DFT results

rhombohedral Ti2InN (R3m, No. 160), (11-20) in-plane biaxial strain of -3%
functional: PBEsol
cell volume per atom: 13.5 Å³ per atom